Simulation summary

| compound | symmetry | system | functional | result |
|---|---|---|---|---|
| CaAgAsO4 | Cmcm, No. 63 | - | r2SCAN | K_0 96 GPa |
| Ti8O2N3 | C2/m, No. 12 | (100) facet | r2SCAN | work function Φ 4.52 eV |
| MgAs2O6 | P-31m, No. 162 | - | HSE06 | volume per atom 9.9 Å³ per atom |
| La4Sb3O4 | I4/mmm, No. 139 | (103) facet | r2SCAN+rVV10 | work function Φ 3.54 eV |